With r²SCAN+rVV10 with PBEsol's Born charges and ε∞, we obtain for RP Sr3Hf2O7 ((001) film at 0% biaxial strain, space group Cmc21, the ideal Ruddlesden-Popper cell's axes a ≤ b, single domain at 0 K and fixed strain) (remark: not checked against measurements) an isotropic average of the static dielectric tensor of 23.8, an out-of-plane ε(0) of 16.7, a static relative permittivity along the a axis of 27.3, a static permittivity εb of 27.3 and a c-axis static κ of 16.7.

With LDA, we obtain for La-doped tetragonal (P42/nmc) Hf0.5Zr0.5O2 with La on 12.5% of cation sites and compensating vacancies on 3.12% of O sites (+2% biaxial strain relative to the polar phase's (001) plane, lowest-energy orientation for this phase, one Hf14Zr14La4O62 SQS cell) (remark: the same calculation in r2SCAN+rVV10 missed its lab check; the tetragonal cell is distorted, and is tetragonal only on average) a mean static k value at fixed strain of 31.6, a static permittivity normal to the film at fixed strain, with its fourfold axis in the film's plane of 33.6, a smallest principal component of the clamped static dielectric tensor of 28.1, an intermediate principal value of the clamped static dielectric tensor of 32.7 and an ε_max^S (static, largest principal value) of 34.0.

With r²SCAN+rVV10, we obtain for polar orthorhombic Hf0.5Zr0.5O2 (space group 29) with cation-site Yb at 12.5% and compensating O vacancies on 3.12% of the O sublattice (zero pressure, one Hf14Zr14Yb4O62 SQS) a mean static k value at fixed strain of 24.1, a static dielectric tensor component ε11 at fixed strain, with 1 along the long axis a of 20.2, an ε22^S (static) of 23.9 and an εc at fixed strain (static, polar axis) of 28.2.

With LDA, we obtain for polar orthorhombic Hf0.5Zr0.5O2 (space group 29) with cation-site Ga at 6.25% and compensating O vacancies on 1.56% of the O sublattice ((111) film, biaxial strain ε = +2%, one quasi-random cation arrangement in a Hf15Zr15Ga2O63 cell) (remark: not checked against measurements) a mean static k value at fixed strain of 25.8, a static relative permittivity εr along the film normal at constant strain of 26.1, a mean electronic dielectric constant of 5.25, a static dielectric tensor component ε11 at fixed strain, with 1 along the long axis a of 20.9, an ε22^S (static) of 27.4 and an εc at fixed strain (static, polar axis) of 29.1.

Calculations on polar orthorhombic (Pca21) HfO2 with Y on 12.5% of the cation sites and Ta on 12.5% of the cation sites (zero pressure, one Hf24Y4Ta4O64 SQS) with r²SCAN+rVV10 yield a mean static k value at fixed strain of 22.5, a static dielectric tensor component ε11 at fixed strain, with 1 along the long axis a of 19.9, an ε22^S (static) of 24.6 and an εc at fixed strain (static, polar axis) of 23.0.

Calculations on Hf0.5Zr0.5O2:Sc,F (P21/c monoclinic) with 6.25% cation-site Sc and 3.12% anion-site F (zero pressure, one Hf15Zr15Sc2O62F2 SQS) with HSE06 yield a mean static k value at fixed strain of 17.7, a smallest principal component of the clamped static dielectric tensor of 15.1, an intermediate principal value of the clamped static dielectric tensor of 18.4 and an ε_max^S (static, largest principal value) of 19.6.

Calculations on Hf0.5Zr0.5O2:Ba (6.25 cat%) in the monoclinic P21/c phase with compensating V_O on 3.12% of sites (zero pressure, one Hf15Zr15Ba2O62 SQS) with r²SCAN yield a mean static k value at fixed strain of 19.5, a smallest principal component of the clamped static dielectric tensor of 16.3, an intermediate principal value of the clamped static dielectric tensor of 21.1 and an ε_max^S (static, largest principal value) of 21.2.

With PBEsol, we obtain for P42/nmc tetragonal ZrO2 containing 6.25% silicon on the metal sites (-3% biaxial strain relative to the polar phase's (111) plane, lowest-energy orientation for this phase, one Zr30Si2O64 SQS cell) (remark: the same calculation in r2SCAN+rVV10 missed its lab check; the tetragonal cell is distorted, and is tetragonal only on average) a mean static k value at fixed strain of 31.8, an out-of-plane static dielectric constant (constant strain, fourfold axis ~55° from the surface normal) of 33.7, a smallest principal component of the clamped static dielectric tensor of 20.4, an intermediate principal value of the clamped static dielectric tensor of 34.1 and an ε_max^S (static, largest principal value) of 40.8.

With LDA, we obtain for the noncentrosymmetric orthorhombic Pca2₁ polymorph of Hf0.5Zr0.5O2 ((011) film, biaxial strain ε = +1%, one quasi-random cation arrangement in a Hf16Zr16O64 cell) (remark: not checked against measurements) a mean static k value at fixed strain of 23.6, a static relative permittivity εr along the film normal at constant strain of 24.6, a mean electronic dielectric constant of 5.33, a static dielectric tensor component ε11 at fixed strain, with 1 along the long axis a of 20.9, an ε22^S (static) of 25.8 and an εc at fixed strain (static, polar axis) of 24.1.

With r²SCAN+rVV10 with PBEsol's Born charges and ε∞, we obtain for CaTiO3 (perovskite, 8 f.u. cell, 1 Ta in place of Ti, 1 N in place of O) (lowest-energy configuration found, zero stress, space group P1, pseudocubic axes a ≤ b ≤ c, single-domain response at 0 K and constant strain) (remark: this method missed its lab check; functionals disagree on how polar it is; the cell is polar, so this may be a frozen ferroelectric's response; r2SCAN+rVV10 overestimates undoped CaTiO3's permittivity) an isotropic average of the static dielectric tensor of 208, a static relative permittivity along the a axis of 165, a static permittivity εb of 249 and a c-axis static κ of 211.

With r²SCAN, we obtain for tetragonal (P42/nmc) HfO2 with Al on 12.5% of the cation sites, Ti on 6.25% of the cation sites and compensating vacancies on 3.12% of the O sites (stress-free, one quasi-random Hf26Al4Ti2O62 cell) (remark: the same calculation in r2SCAN+rVV10 missed its lab check; the tetragonal cell is distorted, and is tetragonal only on average) a mean static k value at fixed strain of 27.1, a smallest principal component of the clamped static dielectric tensor of 19.3, an intermediate principal value of the clamped static dielectric tensor of 28.8 and an ε_max^S (static, largest principal value) of 33.1.

With r²SCAN, we obtain for P42/nmc tetragonal ZrO2 containing 9.38% titanium on the metal sites (zero pressure, one Zr29Ti3O64 SQS) (remark: the same calculation in r2SCAN+rVV10 missed its lab check; the cell is held, and may deform if free) a mean static k value at fixed strain of 52.4, a smallest principal component of the clamped static dielectric tensor of 18.6, an intermediate principal value of the clamped static dielectric tensor of 67.5 and an ε_max^S (static, largest principal value) of 71.0.

With LDA, we obtain for P42/nmc tetragonal HfO2 containing 6.25% titanium on the metal sites (0% biaxial strain relative to the polar phase's (001) plane, lowest-energy orientation for this phase, one Hf30Ti2O64 SQS cell) (remark: the same calculation in r2SCAN+rVV10 missed its lab check; the tetragonal cell is distorted, and is tetragonal only on average) a mean static k value at fixed strain of 31.2, a static permittivity normal to the film at fixed strain, with its fourfold axis in the film's plane of 38.1, a smallest principal component of the clamped static dielectric tensor of 19.5, an intermediate principal value of the clamped static dielectric tensor of 34.8 and an ε_max^S (static, largest principal value) of 39.2.

Calculations on (In, Nb) co-doped monoclinic HfO2 (P21/c) with 6.25% In and 6.25% Nb on the cation sites (zero pressure, one Hf28In2Nb2O64 SQS) with LDA yield a mean static k value at fixed strain of 18.3, a smallest principal component of the clamped static dielectric tensor of 14.8, an intermediate principal value of the clamped static dielectric tensor of 19.2 and an ε_max^S (static, largest principal value) of 21.0.

With r²SCAN+rVV10, we obtain for polar orthorhombic Hf0.75Zr0.25O2 (space group 29) with cation-site Al at 12.5% and compensating O vacancies on 3.12% of the O sublattice (zero pressure, one Hf21Zr7Al4O62 SQS) a mean static k value at fixed strain of 24.4, a static dielectric tensor component ε11 at fixed strain, with 1 along the long axis a of 19.1, an ε22^S (static) of 24.6 and an εc at fixed strain (static, polar axis) of 29.4.

With r²SCAN, we obtain for monoclinic P21/c Hf0.5Zr0.5O2 doped with 6.25% Si on the cation sites (-3% biaxial strain relative to the polar phase's (001) plane, lowest-energy orientation for this phase, one Hf15Zr15Si2O64 SQS cell) (remark: not checked against measurements; the monoclinic phase is strongly distorted) a mean static k value at fixed strain of 21.2, an out-of-plane static permittivity at fixed strain, long axis along the film normal and twofold axis in plane of 18.3, a mean electronic dielectric constant of 4.63, a smallest principal component of the clamped static dielectric tensor of 16.4, an intermediate principal value of the clamped static dielectric tensor of 19.8 and an ε_max^S (static, largest principal value) of 27.4.

With HSE06, we obtain for monoclinic P21/c ZrO2 doped with 25% Ti on the cation sites (zero pressure, one Zr24Ti8O64 SQS) a mean static k value at fixed strain of 23.2, a smallest principal component of the clamped static dielectric tensor of 18.2, an intermediate principal value of the clamped static dielectric tensor of 23.0 and an ε_max^S (static, largest principal value) of 28.3.

Calculations on polar orthorhombic (Pca21) ZrO2 with Sm on 12.5% of the cation sites and compensating vacancies on 3.12% of the O sites (stress-free, one quasi-random Zr28Sm4O62 cell) with r²SCAN+rVV10 (remark: a more distorted form of the stress-free polar phase is lower) yield a mean static k value at fixed strain of 27.7, a static dielectric tensor component ε11 at fixed strain, with 1 along the long axis a of 21.0, an ε22^S (static) of 26.9 and an εc at fixed strain (static, polar axis) of 35.2.

With PBEsol, we obtain for monoclinic ZrO2 of space group P21/c doped with Y (3.12% of cation sites) and Ga (3.12% of cation sites), compensated by vacancies on 1.56% of O sites (zero pressure, one Zr30YGaO63 SQS) a mean static k value at fixed strain of 20.5, a smallest principal component of the clamped static dielectric tensor of 17.6, an intermediate principal value of the clamped static dielectric tensor of 21.2 and an ε_max^S (static, largest principal value) of 22.7.

Calculations on rutile-phase TiO2 with 1 substitutional Te on the Ti sublattice per 8-formula-unit supercell (stress-free, space group Cm, the ideal rutile cell's axes a ≤ b, single domain at 0 K and fixed strain) with PBEsol (remark: the same calculation in r2SCAN+rVV10 missed its lab check; functionals disagree over twofold along one direction; functionals disagree on whether it's polar; the cell is polar, so this may be a frozen ferroelectric's response; the gap is narrow, which makes responses unsure; undoped rutile TiO2 comes out much too soft) yield an isotropic average of the static dielectric tensor of 292, a static relative permittivity along the a axis of 206, a static permittivity εb of 206 and a c-axis static κ of 466.

With PBEsol, we obtain for P42/nmc tetragonal HfO2:(Gd,F), Gd on 3.12% of cation sites, F on 1.56% of anion sites (zero pressure, one Hf31GdO63F SQS) (remark: the same calculation in r2SCAN+rVV10 missed its lab check; the cell is held, and may deform if free; functionals disagree widely) a mean static k value at fixed strain of 106.8, a smallest principal component of the clamped static dielectric tensor of 18.9, an intermediate principal value of the clamped static dielectric tensor of 129.3 and an ε_max^S (static, largest principal value) of 172.0.

Calculations on rutile TiO2 ((101) film at -3% biaxial strain, space group P21/c, the ideal rutile cell's axes, single domain at 0 K and fixed strain) with PBEsol (remark: the same calculation in r2SCAN+rVV10 missed its lab check; undoped rutile TiO2 comes out much too soft) yield an isotropic average of the static dielectric tensor of 299, an out-of-plane ε(0) of 540, a static relative permittivity along the a axis of 307, a static permittivity εb of 199 and a c-axis static κ of 392.

With LDA, we obtain for Ga-doped rutile TiO2 with 2 Ga replacing Ti and 1 O vacancy per 8 formula units (film orientation: (001), biaxial strain: -2%, space group: Cm, configuration: lowest in energy found, axes: ideal rutile with a ≤ b, conditions: single domain, 0 K, fixed strain) (remark: the same calculation in r2SCAN+rVV10 missed its lab check; functionals disagree on whether it's polar; undoped rutile TiO2 comes out much too soft) an isotropic average of the static dielectric tensor of 220, an out-of-plane ε(0) of 52.2, a static relative permittivity along the a axis of 305, a static permittivity εb of 305 and a c-axis static κ of 52.2.

Calculations on polar orthorhombic (Pca21) ZrO2 with Y on 6.25% of the cation sites, Si on 3.12% of the cation sites and compensating vacancies on 1.56% of the O sites (stress-free, one quasi-random Zr29Y2SiO63 cell) with LDA yield a mean static k value at fixed strain of 26.6, a static dielectric tensor component ε11 at fixed strain, with 1 along the long axis a of 21.4, an ε22^S (static) of 27.0 and an εc at fixed strain (static, polar axis) of 31.5.

With PBEsol, we obtain for P42/nmc tetragonal ZrO2 containing 18.8% germanium on the metal sites (zero pressure, one Zr26Ge6O64 SQS) (remark: the same calculation in r2SCAN+rVV10 missed its lab check) a mean static k value at fixed strain of 33.6, a smallest principal component of the clamped static dielectric tensor of 20.0, an intermediate principal value of the clamped static dielectric tensor of 38.9 and an ε_max^S (static, largest principal value) of 41.8.

With r²SCAN, we obtain for monoclinic P21/c ZrO2 doped with 3.12% C on the cation sites (zero pressure, one Zr31CO64 SQS) a mean static k value at fixed strain of 19.3, a smallest principal component of the clamped static dielectric tensor of 16.6, an intermediate principal value of the clamped static dielectric tensor of 20.2 and an ε_max^S (static, largest principal value) of 21.2.

Calculations on polar orthorhombic Hf0.5Zr0.5O2 (space group 29) with cation-site Sb at 18.8% and compensating O vacancies on 4.69% of the O sublattice (zero pressure, one Hf13Zr13Sb6O61 SQS) with r²SCAN+rVV10 yield a mean static k value at fixed strain of 25.1, a static dielectric tensor component ε11 at fixed strain, with 1 along the long axis a of 22.6, an ε22^S (static) of 26.2 and an εc at fixed strain (static, polar axis) of 26.5.

With LDA, we obtain for polar orthorhombic HfO2 (space group 29) with cation-site La at 12.5% and compensating O vacancies on 3.12% of the O sublattice ((111) film, biaxial strain ε = 0%, one quasi-random cation arrangement in a Hf28La4O62 cell) (remark: not checked against measurements; the polar phase is strongly distorted) a mean static k value at fixed strain of 24.0, a static relative permittivity εr along the film normal at constant strain of 22.8, a mean electronic dielectric constant of 5.09, a static dielectric tensor component ε11 at fixed strain, with 1 along the long axis a of 22.0, an ε22^S (static) of 24.8 and an εc at fixed strain (static, polar axis) of 25.4.

With PBEsol, we obtain for polar orthorhombic (Pca21) ZrO2 ((001) film at -2% biaxial strain) (remark: not checked against measurements) a mean static k value at fixed strain of 24.6, a static relative permittivity εr along the film normal at constant strain of 26.4, a mean electronic dielectric constant of 5.53, a static dielectric tensor component ε11 at fixed strain, with 1 along the long axis a of 21.2, an ε22^S (static) of 26.1 and an εc at fixed strain (static, polar axis) of 26.4.

Calculations on Gd-doped tetragonal (P42/nmc) HfO2 with Gd on 6.25% of cation sites and compensating vacancies on 1.56% of O sites (-3% biaxial strain relative to the polar phase's (111) plane, lowest-energy orientation for this phase, one Hf30Gd2O63 SQS cell) with r²SCAN (remark: the same calculation in r2SCAN+rVV10 missed its lab check; the tetragonal cell is distorted, and is tetragonal only on average) yield a mean static k value at fixed strain of 22.5, an out-of-plane static dielectric constant (constant strain, fourfold axis ~55° from the surface normal) of 22.3, a smallest principal component of the clamped static dielectric tensor of 16.4, an intermediate principal value of the clamped static dielectric tensor of 24.7 and an ε_max^S (static, largest principal value) of 26.5.

With LDA, we obtain for (La, W) co-doped monoclinic HfO2 (P21/c) with 12.5% La and 6.25% W on the cation sites (zero pressure, one Hf26La4W2O64 SQS) (remark: the monoclinic phase is strongly distorted) a mean static k value at fixed strain of 24.7, a smallest principal component of the clamped static dielectric tensor of 18.2, an intermediate principal value of the clamped static dielectric tensor of 26.1 and an ε_max^S (static, largest principal value) of 29.7.

Calculations on ZrO2:Y (12.5 cat%) in the monoclinic P21/c phase with compensating V_O on 3.12% of sites (+2% biaxial strain relative to the polar phase's (001) plane, lowest-energy orientation for this phase, one Zr28Y4O62 SQS cell) with LDA (remark: not checked against measurements) yield a mean static k value at fixed strain of 19.0, a low-frequency clamped dielectric constant normal to the film, long and twofold axes in-plane of 21.1, a mean electronic dielectric constant of 5.09, a smallest principal component of the clamped static dielectric tensor of 16.6, an intermediate principal value of the clamped static dielectric tensor of 19.2 and an ε_max^S (static, largest principal value) of 21.1.